DFT results

Within r2SCAN+rVV10, tetragonal Rh3P2 (P-4m2) is found to have a formation energy of -0.76 eV per atom.
Within r²SCAN, trigonal BiSnCsBr6 (P312) is found to have a volume of 44.3 Å³ per atom.